{"formula": "NiAl5", "sg": "I4/mcm", "xc": "r²SCAN+rVV10", "DOS near EF (about ±0.4 eV) [states/eV per atom]": 0.265}
{"formula": "tetragonal CaMg3Rh4N4 (calcium magnesium rhodium nitride)", "sg": "I-42m", "xc": "HSE", "DOS near EF (about ±0.4 eV) [states/eV per atom]": 0.295, "enthalpy of mixing ΔH_mix from the P42/mmc end members CaRhN and MgRhN [meV/atom]": 7.301}
{"formula": "Tl4O4ClFI2", "sg": "Fmm2", "xc": "r²SCAN+D3(BJ)", "DOS near EF (about ±0.4 eV) [states/eV per atom]": 0.111, "ω_max(Γ) of the simulation cell [cm⁻¹]": 555.3, "enthalpy of mixing ΔH_mix from the Pmm2 end members Tl2O2ClI and Tl2O2FI [meV/atom]": 7.471}
{"formula": "monoclinic TiHfS2Se2", "sg": "P2/m", "xc": "LDA", "DOS near EF (about ±0.4 eV) [states/eV per atom]": 0.228}
{"formula": "ZnCd3Zr4Bi4", "sg": "I4mm", "xc": "HSE", "DOS near EF (about ±0.4 eV) [states/eV per atom]": 0.403}
{"formula": "orthorhombic Ti3WN2 (titanium tungsten nitride)", "sg": "Imma", "xc": "r²SCAN", "DOS near EF (about ±0.4 eV) [states/eV per atom]": 0.601}
{"formula": "monoclinic Sn5GeSi2C2", "sg": "Cm", "xc": "HSE", "DOS near EF (about ±0.4 eV) [states/eV per atom]": 0.052, "enthalpy of mixing ΔH_mix from the Imm2 end members Sn5GeSi4 and Sn5GeC4 [meV/atom]": 73.43}
{"formula": "tetragonal Ba3Sc2O7 (barium scandium oxide)", "sg": "I4/mmm", "xc": "HSE", "DOS near EF (about ±0.4 eV) [states/eV per atom]": 0.710}
{"formula": "rhombohedral Cu3HfSe3S", "sg": "R3m", "xc": "r²SCAN+SOC", "DOS near EF (about ±0.4 eV) [states/eV per atom]": 0.684, "enthalpy of mixing ΔH_mix from the P-43m end members HfCu3S4 and HfCu3Se4 [meV/atom]": -3.229}
{"formula": "monoclinic V8NiPd2Pt intermetallic", "sg": "C2/m", "xc": "LDA", "DOS near EF (about ±0.4 eV) [states/eV per atom]": 1.061}
{"formula": "orthorhombic Ca2MgIn3Zn4 intermetallic", "sg": "C222", "xc": "r²SCAN+rVV10", "DOS near EF (about ±0.4 eV) [states/eV per atom]": 0.386}
{"formula": "rhombohedral Ni2PtAg3Bi6 intermetallic", "sg": "R-3", "case": "(0001) plane strained biaxially by +1%", "xc": "r²SCAN", "DOS near EF (about ±0.4 eV) [states/eV per atom]": 0.384, "E_strain [meV/atom]": 1.740, "average in-plane stress (σxx + σyy)/2 (tensile > 0) [GPa]": 1.148}
{"formula": "monoclinic Nb6Al2InC3 (niobium aluminum indium carbide)", "sg": "Cm", "xc": "LDA", "DOS near EF (about ±0.4 eV) [states/eV per atom]": 0.373}
{"formula": "Sc2MnFeAu8", "sg": "I4/mmm", "xc": "v2-sregTM", "DOS near EF (about ±0.4 eV) [states/eV per atom]": 0.491, "spin polarization around the Fermi energy [%]": -24.49, "maximum site-projected spin moment [Bohr magnetons]": 4.022}
{"formula": "Sc2SnO2", "sg": "I4/mmm", "xc": "HSE", "DOS near EF (about ±0.4 eV) [states/eV per atom]": 0.107}
{"formula": "tetragonal V2MnRu3 intermetallic", "sg": "P4/mmm", "xc": "vdW-DF", "remark": "not the ground state", "DOS near EF (about ±0.4 eV) [states/eV per atom]": 0.939, "spin polarization around the Fermi energy [%]": 21.40, "maximum site-projected spin moment [Bohr magnetons]": 3.489}